Compound  System  Theory  Atoms-in-molecules (AIM) charge of the reacting W atom at the transition state [e]  Atoms-in-molecules (AIM) charge of the reacting C atom at the transition state [e]  Atoms-in-molecules (AIM) charge of the reacting H atom at the transition state [e]
bare W(110)  reaction Hf(OiPr)4 → C12H27HfO4* + H* (by C-H scission; Hf(OiPr)4 = tetraisopropoxohafnium), 1.48 nm² cell  r²SCAN+rVV10  0.26  -0.25  -0.14